{"formula": "one adsorbed silver atom at a step with a triangular microfacet (B type) on the (0001) surface of cobalt", "xc": "RPBE", "distance to the closest Co atom at the foot of the step [Å]": 2.71, "q_Bader at the step foot [e]": -0.06, "absolute value of the Hirshfeld magnetic moment at the step's foot [Bohr magnetons]": 0.01}